Simulation summary

Tl6Ti2O7 (R-3)
functional: r2SCAN+rVV10
bulk elastic modulus: 41 GPa

La₂Nb₂O₇Br₂ (P4₂/m, no. 84)
functional: DFT-r2SCAN
E_f: -3.05 eV atom⁻¹

MgZn₂Be₂Te₅ (C2, no. 5)
functional: r2SCAN+rVV10
modulus of rigidity: 27 GPa
modulus of elasticity: 68 GPa

CsTbTeCl₂ (P4/mbm, no. 127)
functional: r2SCAN+rVV10
calculated density: 4.79 g/cc
signed distance to the hull of all other phases (positive above): 75 meV/atom

Cs₅AgP₂ (P6₃/mmc, no. 194)
functional: DFT-HSE06
calculated band gap: 0.79 eV

Sc3SbSe6 (C2/m)
functional: HSE06 with spin-orbit coupling
calculated band gap: 1.98 eV

Zr₄BC (110) (Imma, no. 74)
functional: DFT-r2SCAN
work function Φ: 3.60 eV

Lu₈Zr₇N₆ (R-3m, no. 166)
functional: DFT-r2SCAN
modulus of rigidity: 65 GPa
modulus of elasticity: 163 GPa

ordered CdIn₀.₅Ga₀.₅GeN₃ (P1, no. 1)
functional: DFT-r2SCAN
E_f: -0.18 eV atom⁻¹

Ni₃Al₂Ge (110) (P4/mmm, no. 123), spin-unpolarized
functional: DFT-r2SCAN
surface energy: 1.22 J m-2

ScZr₂C₂N (130) (Immm, no. 71)
functional: DFT-r2SCAN
work function Φ: 3.71 eV

LiBiS₂ (I4₁/amd, no. 141)
functional: HSE06 with spin-orbit coupling
offset of the lowest direct bandgap above the fundamental bandgap (HSE06 hybrid functional with spin–orbit interaction): 0.00 eV
E_g(HSE06) − E_g(HSE06+SOC): 0.98 eV

LaCrSi2 (Cmcm)
functional: DFT-r2SCAN
total magnetic moment per atom: 0.00 μB/atom

KV₅O₈ (C2/m, no. 12)
functional: DFT-r2SCAN
remark: the magnetic order is undecided
max. atomic moment: 1.82 Bohr magnetons
μ_0M_s: 0.33 T
abs((N_↑ − N_↓)/(N_↑ + N_↓)) at E_F: 60 %
energy of the lowest non-ferromagnetic order relative to the ferromagnetic state: -74 meV per magnetic atom

LiMoN₂ (P6₃/mmc, no. 194)
functional: DFT-r2SCAN
volume per atom: 9.5 Å³/atom

HfTi₂Nb₂C₄As (P6₃/mmc, no. 194)
functional: DFT-PBEsol
modulus of rigidity: 155 GPa
modulus of elasticity: 384 GPa

BiGaO₃ (R-3, no. 148)
functional: vdW-DF3-opt2
volume per atom: 14.4 Å³/atom

CaY3CuAu3Si4 (P-6m2), (10-10) surface
functional: DFT-r2SCAN
surface energy: 1.27 J m-2

Fe₂₄TeS₄₇ (Pm, no. 6)
functional: DFT-r2SCAN
volume per atom: 13.7 Å³/atom

Bi3In3O2F14 (Pc)
functional: r2SCAN+rVV10
modulus of rigidity: 33 GPa
modulus of elasticity: 88 GPa

Na2SiTeSe2 (Cmc21)
functional: r2SCAN+rVV10
E_f: -0.82 eV atom⁻¹

CaY₆TcSi₈O₂₈ (P1, no. 1)
functional: DFT-r2SCAN
calculated density: 4.03 g/cc
signed distance to the hull of all other phases (positive above): 40 meV/atom
E_coh per atom: 6.69 eV atom⁻¹

Ti₃AgAu₂Al₃ (010) (Cmcm, no. 63)
functional: DFT-r2SCAN
work function Φ: 4.22 eV

Ba3Hf2O7 (I4/mmm)
functional: r2SCAN+rVV10
⟨γ⟩_Wulff: 1.06 J m-2
fraction of the Wulff shape covered by the predominant {hkl} family: 46 %
ECS flatness: 1.66
elongation of the equilibrium morphology: 1
Wulff shape sphericity Ψ: 0.84
5 nm particle formation energy: -3.444 eV atom⁻¹